Simulation summary

* Fe5CoPt4 [Pmmm], (110)-oriented surface, 6.5 Å thick: HSE06 hybrid DFT theoretical E_g 0.00 eV